At the DFT (PBEsol) level, FeMnNi3 [Cmcm] (remark: doubtful) shows a density of states within about 0.2 eV of the Fermi level of 0.831 states/eV per atom.
At the DFT (r2SCAN) level, Nb6MnMg [Pm-3, #200] (uniaxial strain ε = -0.8% along [111]) (remark: doubtful) shows a density of states within about 0.2 eV of the Fermi level of 0.708 states/eV per atom.
According to AM05, MnFe2PtNi2 [P2/m, #10] has a density of states within about 0.2 eV of the Fermi level of 0.808 states/eV per atom, a spin polarisation near the Fermi level of -18.67 % and a largest spin moment on one atom of 2.782 μB.
At the rev-vdW-DF2 level, La3Mg4Lu [P4/mmm, #123] (+2.25% (001) biaxial strain, out-of-plane dimension fixed) shows a density of states within about 0.2 eV of the Fermi level of 1.135 states/eV per atom.
At the OFR2 level, Hg2CdTe3 [I4/mmm] (on the lattice of Hg2ZnTe3) shows a density of states within about 0.2 eV of the Fermi level of 0.495 states/eV per atom.
According to WC, HfPd4Sn3 [R-3m, #166] has a density of states within about 0.2 eV of the Fermi level of 0.442 states/eV per atom.
According to BEEF-vdW, TiCdMg2 [P4/mmm, #123] has a density of states within about 0.2 eV of the Fermi level of 1.081 states/eV per atom and a mean Fermi velocity of 2.829 10⁵ m/s.
According to hybrid DFT (HSE06), A15 Ti3Ir [Pm-3n, #223] (uniaxial strain ε = -1% along [001]) has a density of states within about 0.2 eV of the Fermi level of 0.787 states/eV per atom, an energy relative to the unstrained cell of -0.781 meV/atom and a uniaxial stress, positive in tension of 1.260 GPa.
At the HSEsol level, ScTa2Ga4 [I4/mmm, #139] shows a density of states within about 0.2 eV of the Fermi level of 0.282 states/eV per atom, a shear modulus (Hill average) of 88.54 GPa, a Young's modulus (Hill average) of 220.9 GPa, an elastic constant C11 of 231.8 GPa, an elastic constant C12 of 122.4 GPa and an elastic constant C13 of 75.07 GPa.
According to DFT (PBEsol), Mn6ZnSn [Pm, #6] (at a pressure of 4 GPa) has a density of states within about 0.2 eV of the Fermi level of 1.127 states/eV per atom, a spin polarisation near the Fermi level of -11.97 % and a largest spin moment on one atom of 2.180 μB.
At the WC level, Mg4IrPtAl2 [P-6m2, #187] (at a pressure of 4 GPa) shows a density of states within about 0.2 eV of the Fermi level of 0.444 states/eV per atom.
According to DFT (LDA), MgZrAg [P4/nmm, #129] has a density of states within about 0.2 eV of the Fermi level of 0.406 states/eV per atom.
At the DFT (r2SCAN) level, Li3AgF6 [R3, #146] (remark: doubtful: a missing or small moment may come from starting with too little spin, or none) shows a density of states within about 0.2 eV of the Fermi level of 1.027 states/eV per atom.
At the MS0 level, CsZn4Sb2As [P4/mmm, #123] shows a density of states within about 0.2 eV of the Fermi level of 0.128 states/eV per atom.
According to vdW-DF2, NiCo6Ge [P-6m2, #187] has a density of states within about 0.2 eV of the Fermi level of 1.304 states/eV per atom, a spin polarisation near the Fermi level of -71.89 % and a largest spin moment on one atom of 1.506 μB.
At the DFT (PBEsol) level, Cu4MgSn [C2/m, #12] (cell parameters taken from Cu4ZnSn) shows a density of states within about 0.2 eV of the Fermi level of 0.248 states/eV per atom.